According to r2SCAN meta-GGA, niobium trialuminide (space group I4/mmm, No. 139) (D0_22, constant P = 8 GPa, tension ∥ [100], other stress components relaxed, stress and strain relative to the hydrostatically compressed cell) (remark: past the first instability in r2SCAN) has a lowest normal-mode frequency of a small supercell at tensile strain ε = 15% (centre-of-mass translations omitted, negative for an unstable mode) of -1.59 THz.
At the r2SCAN meta-GGA level, boron arsenide (space group F-43m, No. 216) (under (001)[110] shear, all other stress components relaxed) shows a lowest phonon frequency on a small supercell's q-grid at shear strain γ = 24.5% (zone-center acoustic modes omitted, negative for an unstable mode) of 4.21 THz.
According to r2SCAN meta-GGA, cadmium telluride (space group F-43m, No. 216) (compression ∥ [110], all other σ_ij = 0) (remark: past the first instability in r2SCAN) has a lowest phonon frequency at 12% compressive strain (small-supercell wavevectors, translational modes excluded, negative if imaginary) of 0.55 THz, a lowest phonon frequency at 14% compressive strain (small-supercell wavevectors, translational modes excluded, negative if imaginary) of 0.28 THz and a lowest phonon frequency at 22% compressive strain (small-supercell wavevectors, translational modes excluded, negative if imaginary) of -1.24 THz.